Crystal; Symmetry; System; Functional; Remark; Result
triclinic AgAuBr2Cl2; P-1; (001) plane strained biaxially by -3%; rVV10; -; lowest q = 0 optical phonon frequency ν_opt (minus sign if imaginary) 26.03 cm^-1
trigonal In3Sn2; P-3m1; -; r²SCAN; -; lowest q = 0 optical phonon frequency ν_opt (minus sign if imaginary) 40.97 cm^-1
cubic MnIr3; Pm-3m; -; HSE; doubtful; lowest q = 0 optical phonon frequency ν_opt (minus sign if imaginary) 105.1 cm^-1
cubic Sc2NiAg; Fm-3m; -; GGA-PBEsol; -; lowest q = 0 optical phonon frequency ν_opt (minus sign if imaginary) 64.79 cm^-1
beta-gallium(III) selenide; Cc; +1.6% equibiaxial strain in (001), other strain components zero; GGA-PBEsol; -; lowest q = 0 optical phonon frequency ν_opt (minus sign if imaginary) 50.73 cm^-1
hexagonal Ti2Se3Te; P-6m2; -; r²SCAN+rVV10; -; lowest q = 0 optical phonon frequency ν_opt (minus sign if imaginary) 12.89 cm^-1
monoclinic Pb4Cd2S3Se3; C2/m; +0.75% uniaxial strain parallel to [010]; GGA-PBEsol; -; lowest q = 0 optical phonon frequency ν_opt (minus sign if imaginary) -32.77 cm^-1
monoclinic YSeO3F; P2_1/m; -0.75% uniaxial strain parallel to [100]; r²SCAN+D3(BJ)-ATM; -; "lowest q = 0 optical phonon frequency ν_opt (minus sign if imaginary) 48.97 cm^-1; average ε∞ 2.833; isotropically averaged refractive index n(λ → ∞) 1.683"
ZnAsSe2S; P-1; on the lattice of ZnPSe2S; MACE-MPA-0+D3(BJ) (machine-learned potential); -; lowest q = 0 optical phonon frequency ν_opt (minus sign if imaginary) 56.11 cm^-1
monoclinic Hg4S2SeTe; Cm; at the lattice parameters of Cd4S2SeTe; MACE-MPA-0 (machine-learned potential); -; lowest q = 0 optical phonon frequency ν_opt (minus sign if imaginary) 16.80 cm^-1
tetragonal Pd2Cu2InSn; I4mm; -; GGA-PBEsol; -; lowest q = 0 optical phonon frequency ν_opt (minus sign if imaginary) 74.94 cm^-1
tetragonal Zr3Ni2Ga; P4/mmm; -; GGA-PBEsol; -; lowest q = 0 optical phonon frequency ν_opt (minus sign if imaginary) 62.26 cm^-1
InAl2NAs2; P3m1; -1.5% biaxial strain in the (0001) plane; GGA-PBEsol; -; lowest q = 0 optical phonon frequency ν_opt (minus sign if imaginary) 50.39 cm^-1
rhombohedral CdHgSTe; R3m; (10-10) plane strained biaxially by -2.4%; Stillinger-Weber (force field); -; lowest q = 0 optical phonon frequency ν_opt (minus sign if imaginary) 31.97 cm^-1
trigonal Ca2SF2; P-3m1; [0001]–[1-100] shear strain: +3%; HSE; -; lowest q = 0 optical phonon frequency ν_opt (minus sign if imaginary) 148.7 cm^-1
monoclinic YScGa2N4; C2/m; at the lattice parameters of YScIn2N4; GGA-PBEsol; -; "lowest q = 0 optical phonon frequency ν_opt (minus sign if imaginary) -72.36 cm^-1; average ε∞ 10.07; isotropically averaged refractive index n(λ → ∞) 3.173"
monoclinic CaPb2SnTe4; P2/m; +2.4% uniaxial strain parallel to [001]; r²SCAN; -; lowest q = 0 optical phonon frequency ν_opt (minus sign if imaginary) -29.58 cm^-1
rhombohedral Li2TlAsI6; R-3; +2% [0001] uniaxial strain, lateral dimensions fixed; GGA-PBEsol; -; "lowest q = 0 optical phonon frequency ν_opt (minus sign if imaginary) 31.20 cm^-1; average ε∞ 5.983; isotropically averaged refractive index n(λ → ∞) 2.446"
CsPbO6I; P312; at 10 GPa; r²SCAN; -; "lowest q = 0 optical phonon frequency ν_opt (minus sign if imaginary) 52.29 cm^-1; average ε∞ 3.455; isotropically averaged refractive index n(λ → ∞) 1.859"
Mg2GaBiO6; R3; -; SevenNet-l3i5 (machine-learned potential); -; lowest q = 0 optical phonon frequency ν_opt (minus sign if imaginary) 161.5 cm^-1
rhombohedral VGaF6; R-3; (0001) plane strained biaxially by +0.75%; HSE12s; -; lowest q = 0 optical phonon frequency ν_opt (minus sign if imaginary) 86.10 cm^-1
cubic MgHfPtZn; F-43m; -; DFT-LDA; -; lowest q = 0 optical phonon frequency ν_opt (minus sign if imaginary) 111.4 cm^-1
monoclinic MgCd2HgS4; Pm; +1.2% uniaxial strain parallel to [001]; r²SCAN; -; "lowest q = 0 optical phonon frequency ν_opt (minus sign if imaginary) 28.42 cm^-1; average ε∞ 5.471; isotropically averaged refractive index n(λ → ∞) 2.339"
orthorhombic copper germanium selenide; -; (010) plane strained biaxially by -1%; GGA-PBEsol; -; lowest q = 0 optical phonon frequency ν_opt (minus sign if imaginary) 49.36 cm^-1